Calculated properties

crystal; symmetry; system; theory; remark; ΔE_f [eV]
GeSi7; R3; neutral Si vacancy (site 3 of 3), 32-atom cell, Si-rich; PET-MAD-S 1.6 (machine-learned potential); -; 1.99
NbMo3S7Se; P3m1; neutral Mo vacancy (site 1 of 3), 36-atom cell, from the pure elements; MACE-MPA-0 (machine-learned potential); doubtful: it includes the strain energy of another functional's geometry; 4.23
InGaY2N4; R-3m; neutral interstitial Y, 32-atom cell, chemical potentials of the pure elements; MACE-MPA-0+D3(BJ) (machine-learned potential); -; 0.34
PbSnTa6; Pm-3; neutral Sn vacancy, 32-atom cell, chemical potentials of the pure elements; PET-OMat-S (machine-learned potential); -; 4.16
Ni3CoSi8; Pmmm; neutral Co antisite on the Si site (next to 2 Co, 2 Ni and 6 Si), 24-atom cell, chemical potentials of the pure elements; MACE-MPA-0 (machine-learned potential); -; 0.02
MnRu3O8; C2/m; neutral H at an interstitial site, 24-atom cell, chemical potentials of the pure elements; PBE; -; -0.30
Ca2NI; R-3m; neutral Ca vacancy, 28-atom cell, from the pure elements; r2SCAN; doubtful: it includes the strain energy of another functional's geometry; 4.96
AgCuAl2O4; P-6m2; neutral Cu-on-Al antisite, 32-atom cell, from the pure elements; PET-OMat-S (machine-learned potential); -; 6.39
TiSnS3Se; P3m1; neutral Ti-on-Sn antisite, under +1.6% of biaxial strain in the (0001) plane, 24-atom cell, from the pure elements; r2SCAN; doubtful: it includes the strain energy of another functional's geometry; -2.54
Zn2MgO3; Pmm2; neutral Zn vacancy (site 1 of 3), 24-atom cell, chemical potentials of the pure elements; LAK; doubtful: it includes the strain energy of another functional's geometry; 6.38
InAlN2; P3m1; neutral In vacancy, 36-atom cell, from the pure elements; BLYP; doubtful: it includes the strain energy of another functional's geometry; 4.41
Al2In3ScN6; P3m1; neutral In vacancy (site 3 of 3), 36-atom cell, chemical potentials of the pure elements; MACE-MPA-0+D3(BJ) (machine-learned potential); -; 5.77
MgCuSn; F-43m; neutral B interstitial, 24-atom cell, from the pure elements; PET-OMat-S (machine-learned potential); -; 2.75
1T-titanium disulfide; P-3m1; neutral Ti vacancy, in-plane strain: +3% biaxial, plane: (0001), cell size: 27 atoms, μ_S at the S-rich limit; MACE-MPA-0 (machine-learned potential); doubtful: it includes the strain energy of another functional's geometry; 2.70
Ge4S2SeTe; Pm; neutral S vacancy (site 1 of 2), 32-atom cell, from the pure elements; LDA; doubtful: it includes the strain energy of another functional's geometry; 2.75
WMoSe4; C2/m; neutral Se interstitial, 24-atom cell, from the pure elements; PET-OMAD-S (machine-learned potential); doubtful: it includes the strain energy of another functional's geometry; 2.52
PbAl2S4; Cccm; neutral F interstitial, 28-atom cell, from the pure elements; PBE; doubtful: it includes the strain energy of another functional's geometry; -1.39
TiPbBa2O6; Fm-3m; neutral Pb antisite on the Ba site, 30-atom cell, chemical potentials of the pure elements; PBE; -; 4.13
Nb2LiNaO6; R3; neutral Li vacancy, 40-atom cell, chemical potentials of the pure elements; LDA; -; 5.32
MoZrS3Te; P3m1; neutral interstitial S, 24-atom cell, chemical potentials of the pure elements; LDA; doubtful: it includes the strain energy of another functional's geometry; 0.26
Ruddlesden–Popper Ir2Sr3O7; Ccce; neutral Sr vacancy (8-fold site), 48-atom cell, chemical potentials of the pure elements; PBE; doubtful: it includes the strain energy of another functional's geometry; 6.11
AlGaIn2P4; P-42m; neutral O at an interstitial site, 32-atom cell, chemical potentials of the pure elements; MACE-MPA-0 (machine-learned potential); -; -2.24
GaCu2ScO4; P-3m1; neutral Ga vacancy, 32-atom cell, chemical potentials of the pure elements; PBEsol; -; 6.60
zincblende cadmium telluride; -; neutral Cd vacancy, in the cadmium-rich limit, using a cell of 32 atoms; PBE; -; 2.42